r²SCAN predicts that Y2Ni3AuGa4 (P-4m2) has a Bader partial charge averaged over Y sites of 1.75 e, a Bader partial charge averaged over Ni sites of -0.68 e, a Bader partial charge averaged over Au sites of -1.09 e and a Bader partial charge averaged over Ga sites of -0.09 e.

r²SCAN gives trigonal Ba2PdZn6 (P-3m1) a Bader partial charge averaged over Ba sites of 1.19 e, a Bader partial charge averaged over Pd sites of -0.95 e and a Bader partial charge averaged over Zn sites of -0.24 e.

r²SCAN gives cubic Fe3Ir4Al8 (Pm-3m) a Bader partial charge averaged over Fe sites of -0.76 e, a Bader partial charge averaged over Ir sites of -3.68 e and a Bader partial charge averaged over Al sites of 2.13 e.

r²SCAN predicts that orthorhombic Ni4Pd2Pt (Cmmm) has a Bader partial charge averaged over Ni sites of 0.18 e, a Bader partial charge averaged over Pd sites of -0.16 e and a Bader partial charge averaged over Pt sites of -0.42 e.

r2SCAN+U gives MnPtTeO6 (P-31c) a Bader partial charge averaged over Mn sites of 1.64 e, a Bader partial charge averaged over Pt sites of 1.65 e, a Bader partial charge averaged over Te sites of 3.34 e and a Bader partial charge averaged over O sites of -1.10 e.

r²SCAN gives orthorhombic Ba3Pd2Zn3 (Cmcm) a Bader partial charge averaged over Ba sites of 1.11 e, a Bader partial charge averaged over Pd sites of -1.09 e and a Bader partial charge averaged over Zn sites of -0.38 e.

r2SCAN+rVV10 gives C16H19ClFN (P-1) a Bader partial charge averaged over C sites of 0.05 e, a Bader partial charge averaged over H sites of 0.09 e, a Bader partial charge averaged over N sites of -1.06 e, a Bader partial charge averaged over Cl sites of -0.77 e and a Bader partial charge averaged over F sites of -0.68 e.

r2SCAN+U predicts that MnSe2O5 (C2/c) has a Bader partial charge averaged over Mn sites of 1.62 e, a Bader partial charge averaged over Se sites of 2.08 e and a Bader partial charge averaged over O sites of -1.16 e.

r²SCAN gives Fe2Ir6Zn (P42/mnm) a Bader partial charge averaged over Fe sites of 0.78 e, a Bader partial charge averaged over Ir sites of -0.35 e and a Bader partial charge averaged over Zn sites of 0.53 e.

r²SCAN predicts that tetragonal Y2PS (P4/mmm) has a Bader partial charge averaged over Y sites of 1.81 e, a Bader partial charge averaged over P sites of -1.99 e and a Bader partial charge averaged over S sites of -1.62 e.

r²SCAN predicts that orthorhombic Ca2LaCu2Zn2Si4 (Immm) has a Bader partial charge averaged over Ca sites of 1.41 e, a Bader partial charge averaged over La sites of 1.52 e, a Bader partial charge averaged over Cu sites of -0.60 e, a Bader partial charge averaged over Zn sites of 0.05 e and a Bader partial charge averaged over Si sites of -0.81 e.

r²SCAN predicts that tetragonal MgV2Ru3 (P4/mmm) has a Bader partial charge averaged over Mg sites of 1.57 e, a Bader partial charge averaged over V sites of 1.17 e and a Bader partial charge averaged over Ru sites of -1.30 e.

r²SCAN predicts that tetragonal CeZn11 (I41/amd) has a Bader partial charge averaged over Ce sites of 1.42 e and a Bader partial charge averaged over Zn sites of -0.13 e.

r²SCAN gives tetragonal YMgRh2 (P4/mmm) a Bader partial charge averaged over Y sites of 1.57 e, a Bader partial charge averaged over Mg sites of 1.57 e and a Bader partial charge averaged over Rh sites of -1.57 e.

r²SCAN predicts that Ca2CdOsO6 (R3) has a Bader partial charge averaged over Ca sites of 1.61 e, a Bader partial charge averaged over Cd sites of 1.33 e, a Bader partial charge averaged over Os sites of 2.54 e and a Bader partial charge averaged over O sites of -1.18 e.

r2SCAN+rVV10 gives CaAc4Se7 (Cm) a Bader partial charge averaged over Ca sites of 1.51 e, a Bader partial charge averaged over Ac sites of 2.01 e and a Bader partial charge averaged over Se sites of -1.36 e.